The complex formed by a Sc atom occupying an Al lattice site and a native N interstitial (Sc_Al–N_i) in wurtzite AlN (charge -3, atom: Sc with 5 N at 2.10 to 2.14 Å, part of the defect) was studied in r²SCAN, where its ground-state Bader charge of Sc equals 1.81 e.
Within DD-RSH-CAM, a Gd atom occupying a Sc lattice site (GdSc) in Al7ScN8 [Cm] (alloy with ordered site occupancies) is found to have a 300 K emission peak width (FWHM) for capture of a CBM electron by the +1 charge state of 0.61 eV.
Within transition-state theory on HSE06-D3(BJ)//r²SCAN+rVV10, the reaction B(CH3)3(g) → B(CH3)2* + CH3* (dissociative adsorption) at two bonded surface atoms (bare Ge and bare Ge) on otherwise H-terminated Ge(110) (periodic surface cell, 1.36 nm²) (remark: r2SCAN+rVV10 missed its lab check on barriers) is found to have a log10 k (s⁻¹) for barrier crossing from the adsorbed state, 300 °C of 5.7, a log10 k (s⁻¹) for barrier crossing from the adsorbed state, 400 °C of 6.6 and a log10 k (s⁻¹) for barrier crossing from the adsorbed state, 500 °C of 7.4.
Within DD-RSH-CAM, a Gd atom occupying an Al lattice site (GdAl) in Al2SbAs [P-4m2] (alloy with ordered site occupancies) is found to have a shortest Gd–As separation, defect charge 0 of 2.78 Å and a distance of the Gd atom from the lattice site, charge 0 of 0.27 Å.
An O atom (bonded to 2 In and 1 Zn at 2.01 to 2.10 Å) in amorphous In-Zn oxide (In:Zn = 2:1) (defect-free, quenched sample 4) was studied in r²SCAN with semicore states (remark: such values missed their lab check; a learned potential made the glass), where its ¹⁷O C_Q equals 5.15 MHz.
the Al(CH3)2F* → Al(CH3)2* + F* step on Al-terminated D0₂₃-ZrAl3(110) was studied in rev-vdW-DF2 (remark: this method puts whole depositions too far uphill), where its reaction energy with each species adsorbed separately equals 0.26 eV.
Within PBEsol ΔSCF on HSE06 geometries, a Ga atom (bonded to 4 N at 1.92 to 2.02 Å; 2.4 Å from the defect's centre; 3.5 Å into the GaN from the interface at the Ga face (0001) of GaN) at interstitial H (charge +1; 1.3 Å into the GaN from the interface at the Ga face (0001) of GaN) in a stack of Al2O3/GaN(0001) interface (remark: atoms' shifts narrowly missed their lab check; one small model of the interface; the glass has partly ordered) is found to have a XPS binding-energy shift of Ga 2p from the same atom's defect-free value of 0.35 eV, a contribution of initial-state effects to the gallium 2p XPS shift compared with the same atom without the defect of 0.33 eV and a core-hole screening contribution to the Ga 2p shift with respect to the same atom in the absence of the defect of 0.02 eV.
Within r²SCAN, a Sn atom occupying a N lattice site (Sn_N) in VN [P-6m2] is found to have a Sn Bader charge of -0.16 e, a magnetic moment on the Sn atom of 0 Bohr magnetons, a relaxation volume ΔV_rel of 20.2 Å³, a minimum Sn-V distance of 2.30 Å and a minimum Sn-N distance of 2.69 Å.
Within ωB97M-V//ωB97X-D3(BJ), the gas-phase dissociative electron attachment e⁻ + NbCl5(SMe2) → NbCl5⁻ + Me2S (remark: not checked against measurements) is found to have a thermochemical onset at 0 K of -2.56 eV.
Within r²SCAN, cleavage along the (111) plane of GaP [F-43m] (cleaved along a stepped path, lateral cell parameters 7.71 Å, 7.71 Å and 60°) (remark: not checked against measurements; may depend on the slab's thickness) is found to have a relaxed cleavage energy (sum over both faces, most stable structure found in r2SCAN) of 2.32 J/m2.
Within r²SCAN+rVV10, the band of the Si-H stretch of SiH bonded to three Si (mixed with the antisymmetric Ge-H stretch of GeH3 bonded to Ge; 2 modes per cell) at the reacting site after the step Ge2H6(g) → GeH3* + GeH3* (at two bonded surface atoms (bare Ge and bare Ge)) on otherwise H-covered Si(110) (1.3 nm² cell) (remark: the product may have lower forms) is found to have a ⟨d⟩ of the stretching bonds of 1.492 Å, a Cartesian interatomic force constant along the bond of 16.0 eV/Å² and a band composition (share of the assigned motion) of 75 %.
Within LC-ωPBE-D3(BJ)/SMD//B3LYP-D4, aqueous-phase scission of the tantalum–oxygen bond in TaO(OH)2-OTaO(OH)2 (a molecular model for Ta2O5) by H3PO4 (4 additional explicit water molecules, 1 M etchant, pathway in which the metal first binds the incoming group) (remark: this method missed its lab check; the metal has fewer neighbors than in many solids, so may react far more easily than its film; the metal may hold too few waters; ωB97M-V's barriers on metals are below measured ones; forms with a further bridge, which can be much lower, were left out) is found to have a maximum Gibbs energy rise from the reactants or any minimum to a later transition state at 25 °C of 63.2 kJ mol⁻¹ and a common logarithm of the transition-state theory (TST) rate per bond per second in 1 molar etchant at 25 °C of 1.7.
Within rev-vdW-DF2, the reaction HF* → F* + H* on Si-terminated MnP-type RhSi(011) (axes b < a < c) precovered with 10.1 F per nm² (cell cross-section 1.58 nm^2) (remark: this method missed its lab check on clean surfaces' barriers; the surface itself rearranges; the layer rearranges into a lower form than its reference; the layer has a lower arrangement that the search missed; counts from the reactant's rearranged layer; the top may be too high, as its layer is in a higher form than the reactant's; may include a further rebuilding of the surface) is found to have an activation energy from the adsorbed reactant of 0.52 eV.
Within optB86b-vdW on r²SCAN geometries, Ca migration by the vacancy mechanism in Ru [P63/mmc] (on Ru's site, paired with a vacancy of Ru) (remark: the same calculation in r2SCAN missed its lab check on differences between solutes) is found to have an E_a for diffusion, equilibrium c_v of 4.36 eV and an activation energy for diffusion with a frozen-in vacancy concentration of 1.43 eV.
a free-standing (001) film of 6 cation layers cut from antipolar orthorhombic (Pbca) Hf0.5Zr0.5O2 (indexed on a 10.0 × 5.2 × 5.1 Å cell, Hf and Zr in alternate planes, bare, doped with 2 La for Hf and 1 O vacancy per 53 Å² cell, dopants in the outermost cation layer) was studied in one-shot HSE06 on r²SCAN+rVV10 orbitals and geometries (remark: not checked against measurements), where its energy to incorporate lanthanum from hexagonal La2O3 while expelling monoclinic HfO2 equals -0.885 eV per La.
Within r²SCAN with HSE06 band edges, interstitial Pt in BN [F-43m] (remark: a lower state may be missing; a further charge may be stable) is found to have a highest stable defect charge state of 2 e.
Within HSE06, a Ru interstitial defect (Ru_i) in Al7BN8 [Cm] (ordered alloy, elemental reference states for all atomic chemical potentials) (remark: a lower state may be missing; a hybrid suits this metal reservoir poorly; not checked against measurements) is found to have a ΔH_f (E_F = E_VBM + E_g/2) of 4.18 eV, a most stable charge state with the Fermi level at midgap of 0.00 e, a ΔE_f(q = +3) with the Fermi energy at the VBM of -0.93 eV, a ΔE_f(q = +2) with the Fermi energy at the VBM of -0.09 eV, a ΔE_f(q = 0) with the Fermi energy at the VBM of 4.18 eV and a ΔE_f(q = -1) with the Fermi energy at the VBM of 7.66 eV.
a shorted capacitor of polar (Pca21) Hf0.5Zr0.5O2 (001) between Ta-ended TaN(111) electrodes (8 cation planes thick, ordered alloy, rock-salt TaN strained to fit the film, abrupt single-domain model, polarization counted from cubic fluorite, with 1/2 O removed and 1/2 F added for each outermost cation at its top interface, polarized away from the top interface) was studied in r²SCAN+rVV10 (remark: not checked against measurements), where its through-thickness electric field in the film (positive along P, negative against it) equals 3.2 MV/cm.
An O atom (in HO2; bonded to O, and to 3 La of the surface) of the adsorbed product of the step OH* + H2O2 → OOH* + H2O on hydroxylated hexagonal La2O3(0001), with 10.0 OH per nm² (coverage 0.83 per nm²) was studied in r²SCAN ΔSCF on r²SCAN+rVV10 geometries (remark: its lab check passed, but had no case like this; one of several forms of this termination; the surface is metastable, as it has a lower form; the substrate's O line converged slowly; the product may have lower forms; a little less sure, as it converged slowly), where its oxygen 1s core-electron binding energy shift (ΔCEBE) from the same level in the substrate equals 3.12 eV and its final-state relaxation term in BE(O 1s) − BE(substrate O 1s) equals 0.97 eV.
Ta on Ga's site in zinc-blende GaAs [F-43m] (net spin 0 μB at charge +2 and 1 μB at charge +1) was studied in HSE06, where its mass-weighted atomic displacement between the relaxed +2 and +1 charge states equals 1.37 amu^½ Å and its largest atomic displacement between the +2 and +1 charge states equals 0.04 Å.
MoF6 adsorbed on Si-terminated Mo3Si(110) precovered with 5.2 I per nm² (1.35 nm² cell) was studied in rev-vdW-DF2, where its shortest F-Mo distance (adsorbate F, surface Mo) equals 2.14 Å, its shortest F-Si distance (adsorbate F, surface Si) equals 1.78 Å and its largest Mo-F bond length inside the adsorbate equals 2.16 Å.
The ligand transfer F* + GeCl4 → Cl* + GeFCl3, which hands Cl to a top La atom (originally bonded to 9 F) on LaF3(0001) surface (1.33 nm^2 surface supercell) was studied in RPBE//r²SCAN+rVV10 (remark: r2SCAN+rVV10 missed its lab check on barriers; other bonds change too; the saddle may be that of another motion), where its ΔE‡ relative to the initial state equals 0.62 eV, its energy of the transition state relative to the isolated reactants equals 0.97 eV, its reverse activation barrier relative to an intermediate equals 0.43 eV and its highest overall barrier between any state and a later state, with the desorption step counted equals 0.97 eV.
the oxidation in water of the germanium–hydrogen bond of GeH(GeH3)2-H, a cluster representing germanium, by Br2 (3 extra explicit waters, c(etchant) = 1 mol/L, oxidation in one step) was studied in ωB97M-V/SMD//B3LYP-D4 (remark: this method missed its lab check; no saddle was found, so a constrained structure stands in for it), where its electronic energy of the transition state relative to the separated reactants (Ge-Br forms, H-Br forms, Ge-H breaks and Br-Br breaks) equals -16.7 kJ/mol.
The complex formed by a Sn atom occupying an In lattice site and a H interstitial defect (Sn_In–H_i) in cubic InP [F-43m] (0 charge state, C_3v configuration) was studied in HSE06 at r²SCAN's lattice, where its H–P bond length at the defect (64-site supercell, single k-point) equals 1.441 Å.
The reaction Si-CH3 + H2S → Si-SH + CH4 of one molecule with one Si-CH3 bond in Si40C44H60 model of a-SiC:H at 42 at% H (silicon–carbon bond of 1.89 Å taken as representative, attacked silicon with 4 C neighbours, leaving carbon bonded to 3 H and 1 Si at 111°, 111° and 112° to the bond, in the product) was studied in r²SCAN+rVV10 (remark: the glass is a bond-switching model), where its interatomic distance from the attacked Si center to the S of the reacting molecule equals 2.18 Å.
Within r²SCAN, an In atom (bonded to 5 O and 1 H; to 5 O without the defect; 1.89 Å from the defect) at an O vacancy with one H 3.2 Å away (charge -1; as H on metal; the missing O was bonded to 4 In; the metals nearest to the vacant site are In at 1.8 Å, In at 1.8 Å, In at 2.4 Å, In at 3.8 Å and In at 3.8 Å) in amorphous In-Ga oxide (In:Ga = 3:1) (remark: such values missed their lab check, which had only other elements; a learned potential made the glass; metals trap two of the electrons, and in HSE06 such forms are almost never as stable as charge +1) is found to have a ¹¹⁵In NMR quadrupolar coupling parameter C_Q of -191 MHz and a η_Q of 0.88.
A Zn atom (neighbours O at 1.94, 1.95 and 2.00 Å; nearest metal Zn at 2.51 Å; 2.19 Å from the defect) at an O vacancy holding one H (charge 0; as H on metal; the missing O was bonded to 5 Zn; nearest metals Zn at 2.0 Å, Zn at 2.2 Å, Zn at 2.2 Å, Zn at 2.4 Å and Zn at 2.5 Å) in amorphous Ga-Zn oxide (Ga:Zn = 1:5) was studied in r²SCAN (remark: not checked against measurements; a learned potential made the glass; it may ionize in a larger cell; the isotropic part lacks core polarization; this form is never the stable one in HSE06), where its zinc-67 isotropic hyperfine constant equals 216 MHz, its ⁶⁷Zn hyperfine coupling A_xx (smallest-magnitude principal value) equals 205 MHz, its intermediate-magnitude principal value of the ⁶⁷Zn hyperfine tensor equals 210 MHz and its ⁶⁷Zn hyperfine coupling A_zz (largest-magnitude principal value) equals 233 MHz.
Within r²SCAN, the 10 O atoms (those within 4 Å of the defect) at interstitial H (charge -1; as H on metal; nearest metals Ga at 1.6 Å, Ga at 2.7 Å, Ga at 2.9 Å, Zn at 3.2 Å and Zn at 3.4 Å) in amorphous InGaZnO_x (In/Ga/Zn molar ratio 1/2/1) (remark: not checked against measurements; a learned potential made the glass; usually not the lowest form at this charge; without the cell's charged background, about 0.2 eV higher per unit of positive charge) is found to have an average initial-state O 1s core-level binding energy shift relative to the same atoms in the defect-free structure of -0.14 eV.
The band of the antisymmetric N-H stretch of weakly hydrogen-bonded NH2 bonded to Si (3 modes per cell) at the reacting site before the step N-H* + Ru(EtCp)(dmpd) → N-Ru(EtCp)* + Hdmpd (dmpd = 2,4-dimethylpentadienyl) on β-Si3N4(0001) with 6.0 NH2/nm² and 6.0 NH/nm² (supercell cross-section 1.5 nm²) was studied in r²SCAN+rVV10, where its ⟨d⟩ of the stretching bonds equals 1.011 Å, its Cartesian interatomic force constant along the bond equals 41.8 eV/Å² and its d(H···N) equals 2.24 Å.
monoclinic Hf0.5Zr0.5O2, space group P21/c, with Al on 12.5% and Mo on 6.25% of cation sites (zero stress, one Hf13Zr13Al4Mo2O64 special quasirandom structure (SQS)) was studied in r²SCAN+rVV10, where its mass density ρ equals 7.385 g cm⁻³ and its effective infrared-active mode frequency equals 317 cm-1.
A Pt atom occupying a Si lattice site (PtSi) in zinc-blende SiGe [F-43m] (-2 charge state in the ordered alloy) was studied in r²SCAN (remark: such values missed their lab check; metastable, as the same atoms form a lower defect; the ground state's spin is unsure; one k-point can split like atoms by about 0.3 eV), where its initial-state chemical shift of the germanium 2p binding energy, referenced to the perfect host, for the atom with the 3rd highest value among 3 distinct kinds located 2.4 Å from the centre of the defect equals -1.17 eV, its mean initial-state Ge 2p binding energy shift from the pristine crystal for 2 atoms at 2.4 Å from the defect centre, 2nd highest in value of 3 inequivalent sets there equals -1.06 eV and its initial-state Ge 2p core-level binding-energy shift relative to the perfect crystal (single atom 2.4 Å from the defect center, highest value among 3 inequivalent sites at that distance) equals -0.81 eV.
the exchange reaction NiCl2(g) + AlI3(g) → NiClI(g) + AlClI2(g) was studied in PBE0-D3(BJ)//ωB97X-D3(BJ) (remark: not checked against measurements), where its Δ_rH(298 K) equals -27.0 kJ mol⁻¹.